Calculations on the gas-phase ion-pair formation e⁻ + Mo(EtCp)(CO)2(NO) → Mo(EtCp)(CO)2⁺ (rearranged) + NO⁻ + e⁻ with PBE0-D3(BJ)//ωB97X-D3(BJ) (remark: not checked against measurements; a ground state's spin is unsure) yield a thermodynamic threshold (T = 0 K) of 9.97 eV. Calculations on the gas-phase dissociative ionization e⁻ + NHCl2 → NCl2⁺ + H + 2 e⁻ with CCSD(T)//ωB97X-D3(BJ) (remark: not checked against measurements) yield a thermodynamic threshold (T = 0 K) of 13.37 eV. With B2GP-PLYP-D3(BJ)//ωB97X-D3(BJ), we obtain for the gas-phase dissociative ionization e⁻ + BMe2(SMe) → BMe2 + SMe⁺ + 2 e⁻ (remark: not checked against measurements) a thermodynamic threshold (T = 0 K) of 13.62 eV. With ωB97M-V//ωB97X-D3(BJ), we obtain for the dissociation of an isolated CClBr3 molecule into CClBr2 and Br⁻ upon capture of a free electron (remark: not checked against measurements) a thermodynamic threshold (T = 0 K) of -1.02 eV. Calculations on the dissociation of an isolated SbO2Cl molecule into SbOCl and O⁻ upon capture of a free electron with ωB97M-V//ωB97X-D3(BJ) (remark: not checked against measurements) yield a thermodynamic threshold (T = 0 K) of 0.57 eV. With B2GP-PLYP-D3(BJ)//ωB97X-D3(BJ), we obtain for the gas-phase electron-impact dissociative ionization MoCl5(SH) + e⁻ → Cl⁺ + MoCl4(SH) + 2e⁻ (remark: not checked against measurements) a thermodynamic threshold (T = 0 K) of 14.31 eV. Calculations on the gas-phase electron-impact dissociative ionization e + PH2Br → PHBr⁺ + H + 2e with PBE0-D3(BJ)//ωB97X-D3(BJ) (remark: not checked against measurements) yield a thermodynamic threshold (T = 0 K) of 12.16 eV. With B2GP-PLYP-D3(BJ)//ωB97X-D3(BJ), we obtain for the gas-phase dissociative ionization e⁻ + Nb(NEt2) → Nb⁺ + NEt2 + 2 e⁻ (remark: not checked against measurements; an atom's spin-orbit lowering may be too small) a thermodynamic threshold (T = 0 K) of 10.22 eV. With ωB97M-V//ωB97X-D3(BJ), we obtain for the gas-phase dissociative electron attachment e⁻ + Ir(EtCp)(CO)2 → Ir(CO)2⁻ + EtCp (remark: not checked against measurements; far from the other functionals) a thermodynamic threshold (T = 0 K) of 2.42 eV. Calculations on the dissociative attachment of a free electron to IrCl(PF3) (gas phase, products Ir(PF3)⁻ and Cl) with r2SCAN-D4//ωB97X-D3(BJ) (remark: not checked against measurements; includes a large, rough spin-orbit shift; a ground state's spin is unsure) yield a thermodynamic threshold (T = 0 K) of 2.26 eV. Calculations on the gas-phase dissociative ionization e⁻ + AlH2(NMe2) → AlH2 + NMe2⁺ + 2 e⁻ with B2GP-PLYP-D3(BJ)//ωB97X-D3(BJ) (remark: not checked against measurements; a ground state's spin is unsure; the ion is taken intact, though it has a lower isomer) yield a thermodynamic threshold (T = 0 K) of 12.89 eV. Calculations on the gas-phase dissociative ionization e⁻ + Ti(iPr)Cl3 → Ti(iPr)Cl2 + Cl⁺ + 2 e⁻ with ωB97M-V//ωB97X-D3(BJ) (remark: not checked against measurements) yield a thermodynamic threshold (T = 0 K) of 17.12 eV. Calculations on the Ga(NCO)⁺ + NCO + 2e⁻ channel in electron ionization of gas-phase Ga(NCO)2 with r2SCAN-D4//ωB97X-D3(BJ) (remark: not checked against measurements) yield a thermodynamic threshold (T = 0 K) of 11.85 eV. Calculations on the gas-phase dissociative electron attachment e⁻ + NF2Cl → NF2⁻ + Cl with B2GP-PLYP-D3(BJ)//ωB97X-D3(BJ) (remark: not checked against measurements) yield a thermodynamic threshold (T = 0 K) of 0.29 eV. With PBE0-D3(BJ)//ωB97X-D3(BJ), we obtain for the gas-phase dissociative electron attachment e⁻ + SnMe2(iPr) → SnMe(iPr)⁻ + CH3 (remark: not checked against measurements) a thermodynamic threshold (T = 0 K) of 0.84 eV. Calculations on the dissociation of an isolated CHF2CN molecule into CF2CN and H⁻ upon capture of a free electron (parent molecule: difluoroacetonitrile) with PBE0-D3(BJ)//ωB97X-D3(BJ) (remark: not checked against measurements) yield a thermodynamic threshold (T = 0 K) of 3.24 eV. With ωB97M-V//ωB97X-D3(BJ), we obtain for the TaF5⁺ + PH3 + 2e⁻ channel in electron ionization of gas-phase TaF5(PH3) (remark: not checked against measurements) a thermodynamic threshold (T = 0 K) of 13.92 eV. Calculations on the gas-phase dissociative electron attachment e⁻ + c-C5F10 → C5F9 (SMILES F[C]1C(F)(F)C(F)(F)C(F)(F)C1(F)F) + F⁻ (parent molecule: decafluorocyclopentane) with ωB97M-V//ωB97X-D3(BJ) (remark: not checked against measurements) yield a thermodynamic threshold (T = 0 K) of 1.44 eV. With B2GP-PLYP-D3(BJ)//ωB97X-D3(BJ), we obtain for the HfCl⁻ + NH3⁺ ion-pair channel of gas-phase HfCl(NH3) under electron impact (remark: not checked against measurements) a thermodynamic threshold (T = 0 K) of 10.87 eV. With PBE0-D3(BJ)//ωB97X-D3(BJ), we obtain for the gas-phase dissociative ionization e⁻ + SnClI2 → SnI2 + Cl⁺ + 2 e⁻ (remark: not checked against measurements) a thermodynamic threshold (T = 0 K) of 15.14 eV. With ωB97M-V//ωB97X-D3(BJ), we obtain for the dissociation of an isolated SnF2Br2 molecule into SnFBr2 and F⁻ upon capture of a free electron (remark: not checked against measurements) a thermodynamic threshold (T = 0 K) of 1.21 eV. With r2SCAN-D4//ωB97X-D3(BJ), we obtain for the WF3⁺ + NH2 + 2e⁻ channel in electron ionization of gas-phase WF3(NH2) (remark: not checked against measurements; a ground state's spin is unsure) a thermodynamic threshold (T = 0 K) of 11.98 eV. With ωB97M-V//ωB97X-D3(BJ), we obtain for the gas-phase dissociative ionization e⁻ + AuCl(CNMe) → Au(CNMe)⁺ + Cl + 2 e⁻ (CNMe: methyl isocyanide) (remark: not checked against measurements) a thermodynamic threshold (T = 0 K) of 10.98 eV. Calculations on the gas-phase dissociative electron attachment e⁻ + ZnH(SiMe3) → ZnH⁻ + SiMe3 with r2SCAN-D4//ωB97X-D3(BJ) (remark: not checked against measurements) yield a thermodynamic threshold (T = 0 K) of 1.95 eV. With PBE0-D3(BJ)//ωB97X-D3(BJ), we obtain for the gas-phase dissociative ionization e⁻ + Ni(PMe3) → Ni⁺ + PMe3 + 2 e⁻ (remark: not checked against measurements; a ground state's spin is unsure) a thermodynamic threshold (T = 0 K) of 8.89 eV. Calculations on the gas-phase dissociative ionization e⁻ + GaH(OMe)2 → Ga(OMe)2⁺ + H + 2 e⁻ with B2GP-PLYP-D3(BJ)//ωB97X-D3(BJ) (remark: not checked against measurements) yield a thermodynamic threshold (T = 0 K) of 10.64 eV. Calculations on dissociative electron attachment to gas-phase Si(SiH3)Cl forming SiH3⁻ and SiCl with PBE0-D3(BJ)//ωB97X-D3(BJ) (remark: not checked against measurements) yield a thermodynamic threshold (T = 0 K) of 1.06 eV. Calculations on the gas-phase dissociative electron attachment e⁻ + ZnMe(NSi2H6) → ZnMe⁻ + NSi2H6 with CCSD(T)//ωB97X-D3(BJ) (remark: not checked against measurements) yield a thermodynamic threshold (T = 0 K) of 3.47 eV. Calculations on the dissociation of an isolated AlBr2I molecule into AlBrI and Br⁻ upon capture of a free electron with B2GP-PLYP-D3(BJ)//ωB97X-D3(BJ) (remark: not checked against measurements) yield a thermodynamic threshold (T = 0 K) of 0.87 eV. With ωB97M-V//ωB97X-D3(BJ), we obtain for dissociative attachment (e + TeF → Te⁻ + F, gas phase) (remark: not checked against measurements) a thermodynamic threshold (T = 0 K) of 1.60 eV. Calculations on the gas-phase dissociative ionization e⁻ + TiCl(NMe2)2 → Ti(NMe2)2 + Cl⁺ + 2 e⁻ with r2SCAN-D4//ωB97X-D3(BJ) (remark: not checked against measurements) yield a thermodynamic threshold (T = 0 K) of 18.16 eV. With PBE0-D3(BJ)//ωB97X-D3(BJ), we obtain for the gas-phase dissociative ionization e⁻ + RuCpCl(CO) → RuCpCl⁺ + CO + 2 e⁻ (remark: not checked against measurements) a thermodynamic threshold (T = 0 K) of 9.28 eV.